Computed values

Crystal, Symmetry, Functional, Result
Na2CaI2Br2, "C2/m, #12", r2SCAN+rVV10, m_h* along b 0.56 m₀; effective mass of holes at 5° to the a-axis 2.0 m₀; m_h* (5° from c*) 12 m₀
Au5Zn4In, "P4/mmm, #123", r2SCAN, "abs. cross section per particle volume (small sphere in water, 400–700 nm) 9.7 μm²/μm³; abs. cross section per particle volume (small sphere in water, 700–1350 nm) 2.4 μm²/μm³"
Ba7PtAu4, Cm, r2SCAN, DOS(E_F) (with SOC) 0.64 per eV per atom
Ca2Te3O8, "C2/c, #15", HSE06, theoretical VBM–CBM gap 4.94 eV